compound, case, functional, remark, vertical CTL from q = 0 to q = -1 with respect to the Si0.75Ge0.25 VBM [eV], "E_rel (q: 0 → -1, after the vertical transition) [eV]", vertical CTL from q = -1 to q = 0 with respect to the Si0.75Ge0.25 VBM [eV], "E_rel (q: -1 → 0, after the vertical transition) [eV]", configuration coordinate displacement ΔQ for the 0/-1 transition [amu^½ Å]
vacant Si site near the interface between a pseudomorphic Si0.75Ge0.25 layer and its Si(001) substrate, "4.8 Å into the Si0.75Ge0.25 from interface 1, at a site bonded to 4 Si", HSE, one site in one model; a nearby site is lower; a lower state of another sort isn't counted; includes a wider rearrangement of the stack; this method missed its lab check, 0.69, 0.16, 0.37, 0.16, 2.8